Computed values

| Compound | System | Functional | Remark | Reaction energy for dissociation at 0 K [eV] |
|---|---|---|---|---|
| reaction CH3Br⁺(g) → CH3(g) + Br⁺(g) | - | ωB97M-V//ωB97X-D3(BJ) | not checked against measurements | 4.32 |
| gas-phase decomposition of the TeH(SiH3)⁻ anion to SiH3⁻ and neutral TeH | - | ωB97M-V//ωB97X-D3(BJ) | not checked against measurements | 1.24 |
| gas-phase dissociation TaCl4(NEtMe)⁻ → TaCl3(NEtMe) + Cl⁻ | - | ωB97M-V//ωB97X-D3(BJ) | not checked against measurements | 2.24 |
| gas-phase dissociation BMe2(CH2tBu)⁺ → BMe(CH2tBu)⁺ + CH3 | - | ωB97M-V//ωB97X-D3(BJ) | not checked against measurements | 0.92 |
| the gas-phase dissociation Me-amd⁺ (rearranged) → CH3NC(CH3)NCH2 + H⁺ | parent molecule: the neutral radical of the N,N'-dimethylacetamidinato ligand | ωB97M-V//ωB97X-D3(BJ) | not checked against measurements | 7.00 |
| the gas-phase dissociation Se(NEtMe)(OH)⁺ → Se(NEtMe) + OH⁺ | - | ωB97M-V//ωB97X-D3(BJ) | not checked against measurements; the ion is at best metastable | 7.87 |
| gas-phase fragmentation of the SiH2FBr⁻ anion to SiH2F⁻ and atomic bromine | - | ωB97M-V//ωB97X-D3(BJ) | not checked against measurements | 2.64 |
| the gas-phase dissociation CF3CH=CHF⁺ → CHFCHCF2⁺ + F | parent molecule: (E)-1,3,3,3-tetrafluoropropene | ωB97M-V//ωB97X-D3(BJ) | not checked against measurements | 1.80 |
| reaction ZrF(OH)3⁺(g) → ZrF(OH)2(g) + OH⁺(g) | - | ωB97M-V//ωB97X-D3(BJ) | not checked against measurements | 7.62 |
| gas-phase dissociation TeEtF⁻ → TeF + C2H5⁻ | - | ωB97M-V//ωB97X-D3(BJ) | not checked against measurements | 3.42 |
| gas-phase dissociation SiF3(OEt)⁻ → SiF3 + OEt⁻ | - | ωB97M-V//ωB97X-D3(BJ) | not checked against measurements; the ion is at best metastable; a dipole-bound anion wouldn't show in this basis | 3.06 |
| gas-phase dissociation Mo(tBu)F5⁺ (in loosely held pieces) → Mo(tBu)F4⁺ (as loosely held pieces) + F | - | ωB97M-V//ωB97X-D3(BJ) | not checked against measurements | 3.96 |